{"compound": "Ca2Mg3Au2", "space_group": "C2/m, No. 12", "method": "r²SCAN", "plasma frequency [eV]": 4.59, "rms Fermi velocity [×10⁵ m/s]": 6.68, "resistivity times mean free path [×10⁻¹⁶ Ω m²]": 17.0, "lowest plasma frequency [eV]": 3.60, "highest plasma frequency [eV]": 5.55, "resistivity times mean free path along best axis [×10⁻¹⁶ Ω m²]": 12.6}